Compound & Symmetry & System & Method & Remark & Result \\
\hline
wurtz-stannite HgCu2SiS4 & - & arsenic on the mercury site, substituted fraction x = 1/4 & HSE & - & calculated largest energy gap near the Fermi level 1.270 eV; calculated ε(lowest unoccupied) − ε(highest occupied) 1.270 eV; total spin magnetic moment of the cell 1 μB; maximum local spin moment 0.376 μB \\
FeRuCo8Cu6 & Fmmm & - & SOGGA & - & mean density of states in a window of roughly ±0.4 eV centred on E_F 1.090 states/eV per atom; spin polarization ratio near the Fermi energy -51.99 %; maximum local spin moment 2.720 μB \\
ZnNiCu2Te4 & I-42m & silver on the copper site, substituted fraction x = 1/8 & GGA-PBEsol & - & mean density of states in a window of roughly ±0.4 eV centred on E_F 0.679 states/eV per atom \\
ordered Ga0.375Al0.625P0.625As0.375 & Cm & neutral missing phosphorus atom (site 1 of 5), 32-atom supercell, elemental reference states & HSE & doubtful: it includes the strain energy of another functional's geometry & formation enthalpy 3.8 eV \\
AlAg(100) surface & P4/mmm & slab thickness = 12.8 Å & MACE-MPA-0 (machine-learned potential) & - & E_surf 0.8 J/m² \\
ordered LaAs0.8Sb0.2 & Immm & germanium on the arsenic site (site 1 of 2), substituted fraction x = 1/12 & optB88-vdW & - & ΔE_sub 2.1 eV \\
B2 TiRu & Pm-3m & Fe substituting for Ti, 1 in 16 & r²SCAN & - & mean density of states in a window of roughly ±0.4 eV centred on E_F 0.265 states/eV per atom; spin polarization ratio near the Fermi energy 3.21 %; total spin magnetic moment of the cell 4.546 μB; maximum local spin moment 3.521 μB \\
ordered In0.375Ga0.125Al0.5N & P3m1 & - & LDA & - & calculated largest energy gap near the Fermi level 0.405 eV; calculated ε(lowest unoccupied) − ε(highest occupied) 0.405 eV \\
Ru3FeP4 & C2 & - & r²SCAN & - & bulk modulus B_0 201 GPa \\
MgCaS2(001) surface & Cmcm & slab thickness = 8.2 Å & rSCAN & - & valence band maximum below the vacuum level 5.4 eV \\
Pt3Rb2Se4 & Fmmm & potassium on the rubidium site, substituted fraction x = 1/8 & AM05 & doubtful: it includes the strain energy of another functional's geometry & ΔE_sub 0.2 eV \\
RhAuCuZn & F-43m & - & r2SCAN+D3(BJ)+SOC & - & formation energy from the elements -0.2 eV per atom \\
Cu2SrO3 & Pmmn & arsenic on the oxygen site (6-fold site), substituted fraction x = 1/24 & GGA-PBEsol & - & mean density of states in a window of roughly ±0.4 eV centred on E_F 0.307 states/eV per atom \\
In2Pd3Sb & - & (110) slab, thickness ≈ 12 Å, indices referred to the ordered cell & HSE & - & work function 4.4 eV \\
ordered Hf0.5Zr0.5O2(110) surface & I41/amd & slab thickness = 5.3 Å & GGA-PBEsol & - & electron affinity 2.1 eV \\
TiMnS4 & P2/m & sheet, 1 layer & r2SCAN+rVV10 & - & formation energy from the elements -1.2 eV per atom \\